| crystal | symmetry | case | functional | hopping activation energy E$_{a}$ [eV] |
|---|---|---|---|---|
| Cs$_{2}$H$_{12}$N$_{6}$Sn | P-3 | hole self-trapping | r2SCAN+rVV10 | 0.20 |